| formula | space group | case | method | remark | result |
|---|---|---|---|---|---|
| Li2PdP2O7 | Imma, orthorhombic | at T = 600 K | r2SCAN | - | heat-carrier mean free path (median) 14 nm; median v_g of heat-carrying phonons 2.4 km s⁻¹; median relaxation time τ of the heat carriers 4.5 ps |
| B4C | Cm, monoclinic | - | r2SCAN | - | mean α_L (1300 K) 6.3 ppm/K |
| In3ZrF7 | P1, triclinic | - | r2SCAN+rVV10 and r2SCAN | signs depend on the cell's orientation | piezo constant e11 -0.18 C m⁻²; piezo constant e12 -0.37 C m⁻²; piezo constant e13 -0.26 C m⁻²; piezo constant e14 -0.05 C m⁻²; piezo constant e15 0.01 C m⁻²; piezo constant e16 -0.01 C m⁻² |
| Ag5CuF8 | I-4, tetragonal | - | r2SCAN | - | phonon cut-off frequency ν_max 467 cm^-1; highest Γ-point LO phonon wavenumber 467 cm^-1; mean vibrational frequency 179 cm^-1; Debye temperature from the first moment of the phonon density of states 343 K; widest gap in the phonon density of states 45 cm^-1; energy of zero-point lattice vibrations 33.3 meV atom⁻¹ |
| Sr2Te3O8 | C2/c, monoclinic | - | r2SCAN | - | conduction-band Fröhlich electron–phonon coupling constant 5.60; mean longitudinal optical phonon energy 41 meV |
| SrCa(O2)2 | C2 | holes | r2SCAN + spin-orbit coupling | - | maximum PF/τ at 300 K with a Seebeck coefficient of at least 100 μV/K in magnitude 9.3 ×10¹⁰ W/(m K² s) |
| Mg2ZrO4 | C2/m, monoclinic | at T = 600 K | r2SCAN | - | phonon frequency below which 50% of the heat is carried 74 cm^-1; phonon frequency below which 90% of the heat is carried 323 cm^-1 |
| MgCd3S4 | P-43m, cubic | at T = 300 K | r2SCAN+rVV10 | - | 50% quantile of the κ_L-weighted phonon frequency distribution for a 100 nm grain size 45 cm^-1; 90% quantile of the κ_L-weighted phonon frequency distribution for a 100 nm grain size 85 cm^-1 |
| Ba(H2PO2)2 | Ccce, orthorhombic | holes in the valence band | r2SCAN + spin-orbit coupling | - | Seebeck coefficient S at T = 900 K and doping concentration 1e+18 cm⁻³ 742 μV/K; Seebeck coefficient S at T = 900 K and doping concentration 1e+19 cm⁻³ 544 μV/K; Seebeck coefficient S at T = 900 K and doping concentration 1e+20 cm⁻³ 346 μV/K; Seebeck coefficient S at T = 900 K and doping concentration 1e+21 cm⁻³ 158 μV/K |
| AgSnVO5 | C2/c, monoclinic | holes in the valence band | HSE06 + spin-orbit coupling | The holes are so heavy that they may hop rather than move in bands, which the calculation assumes | Seebeck coefficient S at T = 900 K and doping concentration 1e+18 cm⁻³ 818 μV/K; Seebeck coefficient S at T = 900 K and doping concentration 1e+19 cm⁻³ 619 μV/K; Seebeck coefficient S at T = 900 K and doping concentration 1e+20 cm⁻³ 421 μV/K; Seebeck coefficient S at T = 900 K and doping concentration 1e+21 cm⁻³ 219 μV/K |
| TaVF6 | R-3m, rhombohedral | - | r2SCAN+U | has imaginary modes | minimum phonon frequency (negative if imaginary) -30 cm^-1; phonon cut-off frequency ν_max 662 cm^-1 |
| LiTaO2 | P63/mmc | electrons | r2SCAN + spin-orbit coupling | - | (S²σ/τ)_max at T = 300 K 12 ×10¹⁰ W/(m K² s); (S²σ/τ)_max at T = 600 K 29 ×10¹⁰ W/(m K² s); (S²σ/τ)_max at T = 900 K 43 ×10¹⁰ W/(m K² s) |
| Na2CuP | Cmcm | - | r2SCAN | - | electronic part of the relative permittivity (ε_el) 8.77; ionic contribution to the dielectric constant 5.60; index of refraction (n) 2.96; Δn 1.110; below-gap reflectance 0.245; electronic polarizability 13.4 Å³ per formula unit |
| Co3NiSi8 | Pm-3m | at 600 K | r2SCAN | - | phonon frequency below which 50% of the heat is carried 135 cm^-1; phonon frequency below which 90% of the heat is carried 296 cm^-1 |
| Y3Si6N11 | P4bm, tetragonal | - | r2SCAN | - | Raman shift of the strongest line 209 cm^-1; % of total integrated Raman intensity in the dominant peak 26; scattering efficiency per unit path length and solid angle of the strongest Raman peak 120 ×10⁻⁹ per cm per sr; combined scattering efficiency of all Raman-active modes 440 ×10⁻⁹ per cm per sr; average electronic contribution to the dielectric constant 4.83 |
| YFe2Ge2 | I4/mmm | - | r2SCAN | - | pressure derivative of the highest mode frequency 3.6 cm-1/GPa; mode gamma of the highest-energy phonon 1.59; γ_min for phonon modes with ω ≥ 50 cm-1 1.59; K_0 112 GPa |